With BEEF-vdW on rescaled rev-vdW-DF2 geometries, we obtain for the Si-terminated TaSi2(10-12) slab with Br substituted at one Si site 4.2 Å below the surface (remark: the same calculation in rev-vdW-DF2 missed its lab check on pure metals) a Br-for-Si substitutional energy with μ(Br) = E(HBr, gas) − ½E(H2, gas) and μ(Si) = E(solid Si) per atom of 3.77 eV.

With RPBE on rescaled rev-vdW-DF2 geometries, we obtain for Sn_Rh in Rh(110) (site depth 5.2 Å) (remark: the same calculation in rev-vdW-DF2 missed its lab check on pure metals; run without spin, though it may be magnetic) a substitution energy referenced to solid α-Sn and solid Rh of -0.51 eV.

Calculations on As in place of one Si atom 0.6 Å below the Ni-terminated δ-Ni2Si(100) surface (axes b < a < c, As relaxes off the site) with RPBE on rescaled rev-vdW-DF2 geometries (remark: the same calculation in rev-vdW-DF2 missed its lab check on pure metals; the clean slab may be magnetic) yield a formation energy of substitutional As at the Si site relative to AsH3(g) − 3/2 H2(g) and Si(s) of -0.56 eV.

Calculations on Al/Ni-terminated NiAl(110) with one Ni atom 4.2 Å below the surface replaced by Cu with BEEF-vdW on rescaled rev-vdW-DF2 geometries (remark: the same calculation in rev-vdW-DF2 missed its lab check on pure metals) yield a formation energy of substitutional Cu on the Ni site, referenced to solid Cu and ferromagnetic solid Ni of 0.87 eV.

With r2SCAN+rVV10 on rescaled rev-vdW-DF2 geometries, we obtain for Mo in place of one Cu atom 2.5 Å below the Cu(110) surface (remark: the same calculation in rev-vdW-DF2 missed its lab check on pure metals) an E_sub (Mo replacing Cu, solid Mo and Cu as references) of 1.88 eV and an E_seg (vs. equivalent site 3.7 Å deep, negative when this site is preferred) of -0.01 eV.

With rev-vdW-DF2, we obtain for substitutional Nb at the Al site 4.9 Å below the Al/Sc-terminated Al3Sc(111) surface (remark: this method missed its lab check on pure metals) an E_sub (Nb replacing Al, solid Nb and Al as references) of 1.18 eV.

Calculations on Ni/Si-terminated NiSi(010) with one Si atom 3.3 Å below the surface replaced by P (axes b < a < c) with r2SCAN+rVV10 on rescaled rev-vdW-DF2 geometries (remark: the same calculation in rev-vdW-DF2 missed its lab check on pure metals) yield a formation energy of substitutional P at the Si site relative to PH3(g) − 3/2 H2(g) and Si(s) of -0.04 eV and an E_seg (vs. equivalent site 5.0 Å deep, negative when this site is preferred) of 0.03 eV.

Calculations on a single Si impurity on a lattice site in the uppermost plane of the stepped (321) surface of Mo with RPBE on rescaled rev-vdW-DF2 geometries (remark: the same calculation in rev-vdW-DF2 missed its lab check on pure metals) yield an E_sub (Si replacing Mo, solid Si and Mo as references) of -1.83 eV and an E_seg (vs. equivalent site 4.0 Å deep, negative when this site is preferred) of -1.48 eV.

With RPBE on rescaled rev-vdW-DF2 geometries, we obtain for B in place of one Si atom 3.0 Å below the Si-terminated NiSi2(111) surface (remark: the same calculation in rev-vdW-DF2 missed its lab check on pure metals) a formation energy of substitutional B at the Si site relative to BH3(g) − 3/2 H2(g) and Si(s) of 0.74 eV and an E_seg (vs. equivalent site 4.6 Å deep, negative when this site is preferred) of 0.01 eV.

Calculations on Pd-doped Ir(111) (one substitutional Pd in the topmost layer) with r2SCAN+rVV10 on rescaled rev-vdW-DF2 geometries (remark: the same calculation in rev-vdW-DF2 missed its lab check on pure metals) yield an E_sub (Pd replacing Ir, solid Pd and Ir as references) of -0.15 eV and an E_seg (vs. equivalent site 4.4 Å deep, negative when this site is preferred) of -0.58 eV.

Calculations on the Al-terminated Al3Ti(110) slab with Mg substituted at one Al site 4.0 Å below the surface with BEEF-vdW on rescaled rev-vdW-DF2 geometries (remark: the same calculation in rev-vdW-DF2 missed its lab check on pure metals) yield an E_sub (Mg replacing Al, solid Mg and Al as references) of 1.05 eV.

With rev-vdW-DF2, we obtain for nickel incorporated substitutionally at one lattice site 1.9 Å into ferromagnetic cobalt from its (0001) surface (remark: this method missed its lab check on pure metals) a substitution energy (Ni taken from ferromagnetic solid Ni, Co returned to ferromagnetic solid Co) of 0.00 eV and an E_seg (vs. equivalent site 4.0 Å deep, negative when this site is preferred) of 0.05 eV.

Calculations on the Si-terminated NbSi2(10-12) slab with Cl substituted at one Si site 4.1 Å below the surface with BEEF-vdW on rescaled rev-vdW-DF2 geometries (remark: the same calculation in rev-vdW-DF2 missed its lab check on pure metals) yield a Cl-for-Si substitutional energy with μ(Cl) = E(HCl, gas) − ½E(H2, gas) and μ(Si) = E(solid Si) per atom of 3.10 eV.

With rev-vdW-DF2, we obtain for Ge in place of one Si atom 4.2 Å below the Ru/Si-terminated CsCl-type RuSi(110) surface (remark: this method missed its lab check on pure metals) an E_sub (Ge replacing Si, solid Ge and Si as references) of 0.91 eV.

Calculations on Si-terminated tetragonal MoSi2(112) with one Mo atom 3.1 Å below the surface replaced by Cu with RPBE on rescaled rev-vdW-DF2 geometries (remark: the same calculation in rev-vdW-DF2 missed its lab check on pure metals) yield an E_sub (Cu replacing Mo, solid Cu and Mo as references) of 2.35 eV and an E_seg (vs. equivalent site 5.0 Å deep, negative when this site is preferred) of -0.49 eV.

Calculations on C in place of one Al atom 4.2 Å below the Al/Ru-terminated RuAl(110) surface (C relaxes off the site) with rev-vdW-DF2 (remark: this method missed its lab check on pure metals) yield an E_sub (C from CH4(g) − 2 H2(g), Al to Al(s)) of 4.74 eV.